Simulation summary

When PbNb2O6 [C2/c] is calculated with HSE06, the magnetic moment per atom is 0.0 Bohr magnetons per atom.
When L12 Mn3Ge [Pm-3m] is calculated with r²SCAN, the density is 7.13 g cm⁻³, the E_hull (compound itself excluded from the hull) is 21 meV per atom and the electronic DOS g(E_F) is 0.54 per eV per atom.
When Ir3Sn5 [P2_1/c] is calculated with HSE06, the calculated band gap is 0.4 eV.
We ran r2SCAN+rVV10 on SrSbF5 [Pbcm] and found that its maximum phonon frequency ω_max at the Gamma point (no NAC) is 542 cm-1, its Raman efficiency of the most intense line between 120 and 400 cm⁻¹ is 5.2 10⁻⁹ per cm and steradian, its area of the dominant Raman band in the 120–400 cm⁻¹ window normalised to the whole-spectrum area is 4 % and its total Raman dS/dΩ (non-LO modes, 120–400 cm⁻¹) is 36.4 10⁻⁹ per cm and steradian.